| formula | case | functional | remark | ΔE of dissociation at 0 K [eV] |
|---|---|---|---|---|
| the gas-phase dissociation H2NO⁺ → HNO + H⁺ | - | ωB97M-V//ωB97X-D3(BJ) | not checked against measurements | 7.05 |
| loss of Cl⁻ from gaseous MoCl⁻ leaving a neutral Mo atom | - | ωB97M-V//ωB97X-D3(BJ) | not checked against measurements; a ground state's spin is unsure | 1.38 |
| gas-phase dissociation TaCl4(NEtMe)⁺ → TaCl4 + NEtMe⁺ (rearranged) | - | ωB97M-V//ωB97X-D3(BJ) | not checked against measurements; the ion is at best metastable | -0.08 |
| the gas-phase dissociation Ti(NH2)3(NMe2)⁺ → Ti(NH2)3 + NMe2⁺ | - | ωB97M-V//ωB97X-D3(BJ) | not checked against measurements; a ground state's spin is unsure; the ion is taken intact, though it has a lower isomer | 4.71 |
| gas-phase release of a singly charged fluorine cation from ReF2⁺ to form ReF | - | ωB97M-V//ωB97X-D3(BJ) | not checked against measurements; a ground state's spin is unsure | 13.46 |
| the gas-phase dissociation ZnEt2(AsH3)⁺ → ZnEt(AsH3)⁺ + C2H5 | - | ωB97M-V//ωB97X-D3(BJ) | not checked against measurements | 0.66 |
| OH neutral loss (PtO(OH)2⁻ → PtO(OH)⁻, gas phase) | - | ωB97M-V//ωB97X-D3(BJ) | not checked against measurements | 2.10 |
| gas-phase reaction TeOBr2⁻ → TeOBr + Br⁻ | - | ωB97M-V//ωB97X-D3(BJ) | not checked against measurements | 1.58 |
| gas-phase fragmentation of the rearranged CH2FO⁺ cation to CH2F⁺ and atomic oxygen | parent molecule: fluoromethoxy radical | ωB97M-V//ωB97X-D3(BJ) | not checked against measurements | 6.20 |
| gas-phase dissociation Ir(dmae)2⁺ → Ir(dmae)⁺ + dmae | dmae: 2-dimethylaminoethoxo | ωB97M-V//ωB97X-D3(BJ) | not checked against measurements | 6.12 |
| the gas-phase dissociation GaCl2(NMe2)⁺ → GaCl2⁺ + NMe2 | - | ωB97M-V//ωB97X-D3(BJ) | not checked against measurements | 2.90 |
| the gas-phase dissociation Fe(acac)2⁻ → Fe(acac)⁻ + acac | acac: acetylacetonato | ωB97M-V//ωB97X-D3(BJ) | not checked against measurements; spin-contaminated | 4.34 |
| gas-phase dissociation InH2(iPr)⁺ → InH(iPr) + H⁺ | - | ωB97M-V//ωB97X-D3(BJ) | not checked against measurements | 8.66 |
| gas-phase dissociation MgH(NEtMe)⁻ → MgH⁻ + NEtMe | - | ωB97M-V//ωB97X-D3(BJ) | not checked against measurements | 2.23 |
| gas-phase dissociation CHF=CF⁺ → C2HF⁺ + F | parent molecule: 1,2-difluorovinyl radical | ωB97M-V//ωB97X-D3(BJ) | not checked against measurements; a ground state's spin is unsure | 3.73 |
| the gas-phase dissociation CH2(SiH3)2⁺ → SiH3CHSiH3 + H⁺ | parent molecule: 1,3-disilapropane | ωB97M-V//ωB97X-D3(BJ) | not checked against measurements | 7.72 |
| dissociation of CFBr3⁻ into CBr3⁻ and F in the gas phase | - | ωB97M-V//ωB97X-D3(BJ) | not checked against measurements | 3.52 |
| gas-phase reaction Ge(O)H⁻ → GeO + H⁻ | - | ωB97M-V//ωB97X-D3(BJ) | not checked against measurements | 2.04 |
| the gas-phase dissociation SnF3(NH2)⁺ → SnF2(NH2) + F⁺ | - | ωB97M-V//ωB97X-D3(BJ) | not checked against measurements | 11.59 |
| gas-phase dissociation C2F5CN⁺ (much stretched) → CF2CF2CN⁺ + F | parent molecule: pentafluoropropionitrile | ωB97M-V//ωB97X-D3(BJ) | not checked against measurements; DFT may falsely share the charge between the ion's pieces | 2.40 |
| gas-phase reaction B(SiCl3)Cl2⁻ → B(SiCl3)Cl + Cl⁻ | - | ωB97M-V//ωB97X-D3(BJ) | not checked against measurements | 3.11 |
| breakup of free SnH3(CF3)⁺ into the CF3⁺ fragment ion and its neutral partner SnH3 | - | ωB97M-V//ωB97X-D3(BJ) | not checked against measurements | 1.90 |
| GeBr⁺ + Br dissociation pathway of isolated GeBr2⁺ | - | ωB97M-V//ωB97X-D3(BJ) | not checked against measurements | 0.96 |
| gas-phase dissociation IrCp(CO)⁺ → Ir(CO) + Cp⁺ | - | ωB97M-V//ωB97X-D3(BJ) | not checked against measurements | 4.61 |
| the gas-phase dissociation AlFI2⁺ → AlI2 + F⁺ | - | ωB97M-V//ωB97X-D3(BJ) | not checked against measurements | 14.13 |
| the gas-phase dissociation Mn(CO)4⁺ → Mn(CO)3⁺ + CO | - | ωB97M-V//ωB97X-D3(BJ) | not checked against measurements; far from the other functionals; a ground state's spin is unsure | 0.81 |
| gas-phase reaction RhCl(PF3)⁻ → Rh(PF3) + Cl⁻ | - | ωB97M-V//ωB97X-D3(BJ) | not checked against measurements | 2.56 |
| gas-phase dissociation Si(nPr)⁻ → Si⁻ + nPr | - | ωB97M-V//ωB97X-D3(BJ) | not checked against measurements | 2.34 |
| gas-phase dissociation Ru(Me-amd)(CO)⁺ → Ru(Me-amd) + CO⁺ | Me-amd: N,N'-dimethylacetamidinato | ωB97M-V//ωB97X-D3(BJ) | not checked against measurements; a ground state's spin is unsure | 10.11 |
| gas-phase dissociation IrMeF3⁺ → IrF3 + CH3⁺ | - | ωB97M-V//ωB97X-D3(BJ) | not checked against measurements | 2.20 |
| the gas-phase dissociation SiH2(OtBu)⁺ → SiH(OtBu) + H⁺ | - | ωB97M-V//ωB97X-D3(BJ) | not checked against measurements | 9.10 |
| the gas-phase dissociation FeCp(NH2)⁻ → FeCp⁻ + NH2 | - | ωB97M-V//ωB97X-D3(BJ) | not checked against measurements | 3.48 |